Task: estimate the DFT (r2SCAN) result for HfTaFeCo [F$\bar{4}$3m].
Answer: log moment slope with log volume 2.19 and hydrostatic bulk modulus 181 GPa

Task: estimate the r2SCAN shifted to the HSE06 gap result for Sr5V2N6 [C2/c].
Answer: refractive index at long wavelengths 2.70, electronic permittivity 7.28, refractive index at 589 nm 2.21, birefringence at long wavelengths 0.306, birefringence at 589 nm 0.350 and onset of direct absorption at 1 per μm 1.31 eV

Task: estimate the hybrid DFT (HSE06) result for BaCN$_2$ [Pnma].
Answer: calculated band gap 4.43 eV

Q: What does DFT (r2SCAN) give for Pd4Au3In4 [Immm]?
A: The plasma frequency is 5.32 eV, the rms Fermi velocity is 8.45 ×10⁵ m/s, the resistivity times mean free path is 15.4 ×10⁻¹⁶ Ω m², the lowest plasma frequency is 4.80 eV, the highest plasma frequency is 6.05 eV and the resistivity times mean free path along best axis is 12.3 ×10⁻¹⁶ Ω m².

Task: estimate the DFT (r2SCAN) result for Y3Ni2B2N3 [I4/mmm].
Answer: electrons per atom (filled shells, Y 4d) 1.6, band centre from the Fermi level (filled shells, Y 4d) -3.63 eV, electrons per atom (filled shells, Ni 3d) 8.7, band centre from the Fermi level (filled shells, Ni 3d) -2.54 eV, electrons per atom (filled shells, B 2p) 2.3 and band centre from the Fermi level (filled shells, B 2p) -4.63 eV

Q: What does DFT (r2SCAN) give for CaY5Zn6 [Cmmm]?
A: The states at the Fermi level is 0.71 per eV per atom.

Task: estimate the DFT (r2SCAN) result for LiP$_5$ [Pna2$_1$].
Answer: field gradient Vzz (Li) 0.139 ×10²¹ V/m², field gradient's asymmetry (Li) 0.64, quadrupole coupling size (Li) 0.134 MHz and highest NQR line (Li) 0.071 MHz

Q: What does hybrid DFT (HSE06) give for Cs$_2$(NO$_2$)(NO$_3$) [Ima2]?
A: The calculated band gap is 4.25 eV.

Q: What does r2SCAN+rVV10 give for Sr3Ag2Bi3 [Cmcm]?
A: The states at the Fermi level is 0.30 per eV per atom.

Q: What does hybrid DFT (HSE06) give for Cs$_2$RbBr$_3$ [Immm]?
A: The calculated least direct gap is 5.53 eV, the calculated band gap with spin-orbit coupling is 5.35 eV and the calculated least direct gap with spin-orbit coupling is 5.35 eV.

Task: estimate the r2SCAN+rVV10 result for Tl$_3$SbCl$_6$ [P2$_1$/c].
Answer: formation energy -1.16 eV per atom

Task: estimate the DFT (r2SCAN) result for Sr$_3$InTi$_2$O$_9$ [P$\bar{3}$m1].
Answer: bulk modulus 157 GPa